DFT results

We ran DFT-r2SCAN on Ta impurity at the Σ9 (114)[1-10] symmetric tilt grain boundary in face-centered cubic Ir (solute on the roomiest Ir site, 1.25 nm² of boundary per solute atom) (remark: this method missed its lab check) and found that its solute binding energy relative to a substitutional site in bulk Ir, negative if bound is -0.55 eV.